Computed values

| crystal | system | method | remark | magnitude of the difference between its faces' vacuum levels [eV] |
|---|---|---|---|---|
| free-standing (100) slab of tetragonal (P42/nmc) ZrO2 with 8 cation layers | indexed on a 3.6 × 3.6 × 5.2 Å cell, with 1 H2O taken up on each face per 37 Å² cell | r²SCAN+rVV10 | not checked against measurements; it may have no barrier to the lower form; sensitive to the arrangement of H; only metastable | 0.01 |
| freestanding Hf0.5Zr0.5O2 membrane with (-101) faces and 8 cation layers, derived from the monoclinic P21/c polymorph | Hf and Zr in alternate planes, with 1 HF taken up on each face per 35 Å² cell | PBEsol on r²SCAN+rVV10 geometries | not checked against measurements; sensitive to the arrangement of H | 0.00 |